DFT results

When ClF3 on the 2×1 Si(100) surface, each dimer half NH2- and half H-terminated, with the NH2 ends all on one side of the row (coverage 0.85 per nm², reacted: split into Cl (on Si) and 3 × F (on Si), 3 Cl-F bonds opened) is calculated with HSE06-D3//r²SCAN+rVV10 (remark: not checked against measurements; other products may be lower), the ΔE_ads, reactive, from the gas phase (exothermic < 0) is -11.00 eV.